Computed values

crystal, space group, case, method, remark, theoretical energy gap [eV], experiment
MgI2, P63mc, -, r2SCAN, -, 4.00, -
Al3CuNi, P3m1, P = 10 GPa, rSCAN, -, 0.00, -
FePI, Pmn2_1, -, HSE06, -, 1.26, -
SnSiO4, F-43m, -, HSE06+D3(BJ), -, 4.85, -
Sr2HfZrO6, I4/m, "+1.6% biaxial strain in the (001) plane, other dimensions held", HSE06, -, 5.37, -
MoW2NbS8, P3m1, biaxially strained by -3% in the (0001) plane, LDA, -, 0.00, -
Pb3SnS4, Cmmm, -, PBEsol, -, 0.00, -
anti-Ruddlesden-Popper Ca4P2O, -, +1.12% [001]/[110] shear strain, HSE06@PBE, -, 2.20, -
In2Al4As4BiP, P3m1, -, PBEsol, -, 0.00, -
ordered MoS1.5Te0.5, P-6m2, "ordering with P3m1 symmetry, 15% of pairs unlike", PBE, -, 0.00, -
Zr3SnPb2O9, P-3m1, keeping the Pb2SnTi3O9 lattice, PBEsol, -, 1.99, -
Al2GaB2N5, Cm, +2% strain applied along the [001] axis, r2SCAN, -, 3.40, -
Ru2ScRbO6, P4/mmm, -, PBE, -, 0.00, -
Pb5SSe2Te2, Imm2, -, TPSS, -, 0.29, -
GaIn5As6, Cm, "(001)-plane biaxial strain: +3.6%, cell clamped out of plane", HSE06, doubtful: the gap is so narrow that the bands may be crossed or inverted, 0.12, -
PbCl2, P42/mnm, -, PBE, -, 3.11, "PbCl2 (orthorhombic, Pnma): band gap = 4.86 eV (5 K, from n=1 and n=2 excitons, assumed hydrogenic, exciton series)"